{"formula": "Sb solute atom at the Σ3 (111) symmetric tilt grain boundary about [1-10] in fcc Cu", "case": "areal solute density 1/0.66 nm⁻²", "xc": "GGA-PBEsol", "remark": "the same calculation in r2SCAN missed its lab check", "segregation energy at the most stable site, relative to a substitutional site in bulk Cu (negative = favorable segregation) [eV]": 0.00}